At the r²SCAN level, CaCu$_3$Zn$_2$V$_2$O$_{12}$ in Pn$\bar{3}$ shows an incompressibility of 194 GPa.